Simulation summary

With PBEsol, we obtain for a neutral Ni-on-Pt antisite in ZrPtNi4 in F-43m (24-atom cell, from the pure elements) an energy of formation of 1.16 eV.
Calculations on Nb₃Ta₄N₇ in P6̄m2 with r2SCAN yield an E_form of -1.34 eV atom⁻¹.
With PBEsol, we obtain for a (100)-oriented surface of NiNb₈ in I4/mmm (4.8 Å thick) (remark: doubtful) a DOS near E_F (about ±0.2 eV) of 1.327 states/eV per atom.
Calculations on the Ni_B defect in BaBOF₃ in P2₁/c (1/8 substitution) with DD-RSH-CAM (remark: doubtful) yield a calculated largest energy gap near the Fermi level of 8.287 eV.